Simulation summary

With rMS-RPBEl, we obtain for CdRb2F4 (space group I4/mmm) a calculated smallest direct gap of 5.030 eV.